DFT results

Calculations on AgYSrSe₃ in C2/m, no. 12 with DFT (r2SCAN) (remark: doubtful) yield a ⟨ε∞⟩ of 6.729 and a directionally averaged long-wavelength refractive index of 2.594. With DFT (PBEsol), we obtain for Li6Br2I3Cl in P1 a ⟨ε∞⟩ of 3.084 and a directionally averaged long-wavelength refractive index of 1.756. Calculations on IrLiTe₂ in R3̄m, no. 166 with DFT (PBEsol) (remark: doubtful) yield a ⟨ε∞⟩ of 18.56 and a directionally averaged long-wavelength refractive index of 4.308. Calculations on CdBe₂S₂Se in Cmc2₁, no. 36 with SG4 yield a ⟨ε∞⟩ of 6.288 and a directionally averaged long-wavelength refractive index of 2.507. With r²SCAN+D4, we obtain for AlIn₂P₂As in Cm, no. 8 a ⟨ε∞⟩ of 9.295 and a directionally averaged long-wavelength refractive index of 3.049. Calculations on orthorhombic MgSiN2 in Pna21 (-1.2% uniaxial strain along [100]) with r²SCAN+D3(BJ) yield a ⟨ε∞⟩ of 4.073 and a directionally averaged long-wavelength refractive index of 2.018. Calculations on Zr₃SrBa₂O₉ in P6₃/mmc, no. 194 with DFT (PBEsol) yield a ⟨ε∞⟩ of 4.644, a directionally averaged long-wavelength refractive index of 2.155 and a birefringence (ne − no) of 0.003. Calculations on ScAgS2 in P-421m with DFT (PBEsol) (remark: doubtful) yield a ⟨ε∞⟩ of 11.00 and a directionally averaged long-wavelength refractive index of 3.317. Calculations on Ca₂SeS in R3̄m, no. 166 with DFT (PBEsol) yield a ⟨ε∞⟩ of 5.543, a directionally averaged long-wavelength refractive index of 2.354 and a birefringence (ne − no) of -0.004. With DFT (PBEsol), we obtain for CaGa2SiPN3 in Cm a ⟨ε∞⟩ of 7.526 and a directionally averaged long-wavelength refractive index of 2.743. Calculations on InGaSc₃N₅ in Imm2, no. 44 with DFT (PBEsol) (remark: doubtful) yield a ⟨ε∞⟩ of 10.14 and a directionally averaged long-wavelength refractive index of 3.184. Calculations on Al₃BP₃Sb in Amm2, no. 38 with DFT (r2SCAN) (remark: doubtful) yield a ⟨ε∞⟩ of 8.880 and a directionally averaged long-wavelength refractive index of 2.980. With DFT (PBEsol), we obtain for Au₃AgCsRbP₂ in Cm, no. 8 (remark: doubtful) a ⟨ε∞⟩ of 10.07 and a directionally averaged long-wavelength refractive index of 3.174. With DFT (r2SCAN), we obtain for ZnHgMg₂S₄ in I4̄2m, no. 121 a ⟨ε∞⟩ of 5.085, a directionally averaged long-wavelength refractive index of 2.255 and a birefringence (ne − no) of -0.079. With DFT (r2SCAN), we obtain for Au₃KCs₂Br₆ in C2/m, no. 12 a ⟨ε∞⟩ of 2.320 and a directionally averaged long-wavelength refractive index of 1.523. Calculations on Sr2TaNO3 in Cmcm (-2.4% biaxial strain in the (010) plane) with DFT (r2SCAN) (remark: doubtful) yield a ⟨ε∞⟩ of 5.131 and a directionally averaged long-wavelength refractive index of 2.265.